Calculated properties

At the HSE06 level, intermetallic MgLaAu4Zn2(10-10) [#166] (6.4 Å thick) (remark: doubtful: it includes the strain energy of another functional's geometry) shows an E_surf of 0.96 J m-2. According to r²SCAN, intermetallic FeCo2Al3(1 0 1) [#123] (10.7 Å thick) has a mean nearest-neighbour distance of 2.431 Å, a slab thickness d between the centres of the outermost atoms of 9.956 Å and a shortest nearest-neighbor distance of 2.398 Å.